Calculated properties

r²SCAN+rVV10 gives a Br atom (bonded to 3 Mo of the surface) of reacted HBr (split into Br (on Mo) and H (on Mo)) on bare (110)-oriented molybdenum surface (adsorbed at a surface density of 0.89 × 10¹⁴ per cm²) (remark: other products may be lower) a shortest bond length Br-Mo (to the surface) of 2.66 Å, a longest bond length Br-Mo (to the surface) of 2.70 Å and a height above the adsorbate-free surface's top heavy atom of 2.1 Å.